Computed values

Formula & Case & Method & Remark & Result \\
\hline
4H-silicon carbide & missing silicon atom, in its lowest form at each charge & DFT-r2SCAN & its two charges lie on unlike sites or axes; not checked against measurements & double acceptor level (-/2-) above E_v 1.98 eV; ∂(ε(-1/-2) − E_VBM)/∂P 7 meV/GPa; shift per unit pressure of the (-1/-2) trap depth measured from the conduction band edge, E_C − E_T -4 meV/GPa \\
gas-phase reaction SbCl3(OMe2) → SbCl3 + Me2O & - & r2SCAN-D4//PBE0-D3(BJ) & not checked against measurements; a ligand is only loosely held & bond dissociation enthalpy at 298 K 34.0 kJ/mol \\